Computed values

SiF3-H + H3O⁺(aq) (acid hydrolysis, Si–H cleavage), extra explicit waters: 3, etchant: 1 M, mechanism: associative by ωB97M-V/SMD//B3LYP-D4 (remark: this method missed its lab check; probably too high, as the hydronium must stay beside the bond) -> electronic energy of the reactant complex relative to the separated reactants -19.2 kJ/mol, electronic energy of the first transition state relative to the separated reactants (2 Si-O bonds form and H transfer) 18.8 kJ/mol, electronic energy of the intermediate relative to the separated reactants (adduct) -15.0 kJ/mol, electronic energy of the second transition state relative to the separated reactants (Si-H breaks and H transfer) 38.0 kJ/mol, electronic energy of the product complex relative to the separated reactants -74.3 kJ/mol
the reaction 2 Co(iPr-amd)2(g) + 1/2 Si2Cl6(g) → Co2Si(s) + 7/2 CH3CH(CH3)NC(CH3)NC(CH3)CH3(g) + CH3CHCH2(g) + 1/2 CH3CN(g) + 3 HCl(g) + 1/2 NH3(g), iPr-amd: N,N'-diisopropylacetamidinate by ωB97M-V with measured sublimation enthalpies and rev-vdW-DF2's formation energy of the solid (remark: this method missed its lab check) -> reaction enthalpy at 298 K 3.16 eV
Al5 cluster adsorbed on monolayer MoTe2, no reaction with the surface by rev-vdW-DF2 (remark: the same calculation in r2SCAN+rVV10 missed its lab check) -> energy of the heaped or upright form less the flat-lying form -0.11 eV
near-interface V_O–H defect in an a-SiO2/ML MoS2 stack, in the amorphous SiO2, 1.8 Å away from interface 1 by HSE06+D3(BJ) (remark: one site in one model; one charge is only metastable; the passivant doesn't stay bonded at the defect; includes a wider rearrangement of the stack; this method missed its lab check) -> transition level above valence band of monolayer MoS2 (+2/+1) -1.93 eV
SiO2 on Si0.5Ge0.5(001) with the in-plane lattice parameter of the Si0.5Ge0.5 fixed to that of Si, Si dangling bond (backed by two Si and one Ge, a centre of the Pb family) with added OH near the interface, 0.9 Å deep in Si0.5Ge0.5, measured from interface 1 by HISS (remark: one site in one model; the site was built around H, so may be tight; a lower structure may be missing; includes a wider rearrangement of the stack; not checked against measurements) -> binding energy (positive if bound) relative to a free OH radical (charge 0 before and after) 4.98 eV, binding energy (positive if bound) relative to a free OH radical (Fermi level at the VBM of Si0.5Ge0.5) 4.98 eV, binding energy (positive if bound) relative to a free OH radical (Fermi level at mid-gap of Si0.5Ge0.5) 4.98 eV, binding energy (positive if bound) relative to a free OH radical (Fermi level at the CBM of Si0.5Ge0.5) 4.61 eV
amorphous mixed oxide of indium, gallium and zinc in the atomic proportions 5:1:6, Zn atom (bonded to 5 O; to 4 O without the defect; 3.78 Å from the defect) at interstitial H (charge -1; as a hydroxyl; nearest metals Zn at 2.3 Å, Zn at 2.6 Å, In at 2.7 Å, In at 2.9 Å and In at 2.9 Å) by HSE06 on r2SCAN geometries (remark: such values missed their lab check; a learned potential made the glass; it may ionize in a larger cell; metals trap two of the electrons, and in HSE06 such forms are almost never as stable as charge +1; includes a lasting rearrangement of the glass; the sign means little, as η is near 1) -> quadrupole coupling C_Q of ⁶⁷Zn 18.8 MHz
B-doped silica glass with B/Si = 4/15 (simulated as Si30B8O72), one HF molecule, at one cell's bottleneck, in a ring of 8 Si and 8 O atoms, centred 2.22 Å from the nearest atom of the undisturbed glass, closest contact H to O 1.70 Å, at the transition state by r2SCAN+rVV10 (remark: the glass is a bond-switching model) -> Bader charge of the molecule -0.04 e, bond length in the molecule 0.950 Å, largest displacement of an atom of the glass 0.44 Å, strain energy of the glass 0.28 eV
titanium dioxide (TiO2) (space group I41/amd), anatase structure, uniaxial tension along [001], all other stress components relaxed by r²SCAN (remark: past the first instability in r2SCAN) -> volume change (at 17.5% tensile strain) 5.9 %, volume change (at 20% tensile strain) 6.7 %, volume change (at 22.5% tensile strain) 7.5 %, volume change (at 25% tensile strain) 8.3 %